DFT results

[HSE06] Si (silicon), Moᵢ, charge +1, spin 1/2, about C3v symmetry, nucleus: Si with 4 Si at 2.35 to 2.36 Å, 4.5 Å from the atom with the most spin, mean of 6 alike (remark: sensitive to the k-mesh): Voronoi spin population of the atom = 0.001 electrons, Ns↑ − Ns↓ in the atom's PAW sphere = -0.001 electrons, integrated p spin density inside the atomic PAW sphere = -0.002 electrons, d-orbital spin population in the atom's PAW sphere = 0.001 electrons
[DD-PBE0 on HSE06 geometries] monoclinic HfO2 (P21/c), interstitial Mo, charge -1, spin 1/2, about C1 symmetry, nucleus: Mo with 5 O at 2.12 to 2.36 Å and 3 Hf at 2.53 to 2.82 Å, part of the defect and with the most spin: Voronoi spin population of the atom = 0.892 electrons